DFT results

crystal	symmetry	functional	Tl-site Vzz [×10²¹ V/m²]	η of the EFG at Tl	Bi-site Vzz [×10²¹ V/m²]	η of the EFG at Bi	magnitude of the Bi quadrupole coupling constant [MHz]	position of the highest-frequency peak in the bismuth NQR spectrum [MHz]
monoclinic Na3TlBi2Se6	C2/m	r2SCAN+rVV10	-1.34	0.42	2.49	0.09	25.4	4.23